Simulation summary

## Sr₂B₂S₅ (P1, triclinic)
DFT (PBEsol) results
mean high-frequency relative permittivity: 4.281
static refractive index n(0) averaged over directions: 2.069

## SnSi₅C₆ (P3m1, trigonal)
evGW0@PBEsol results
calculated minimum direct energy gap: 3.386 eV

## Sn₂YMg (I4/mmm, tetragonal)
hybrid DFT (HSE06) results
remark: without LO-TO splitting
highest-frequency Γ mode without LO–TO splitting: 225 cm-1

## ZrPtNiCu (Pmmm)
SevenNet-0 (machine-learned potential) results
min. optical phonon freq. at Γ (imag. as negative): 77.27 cm-1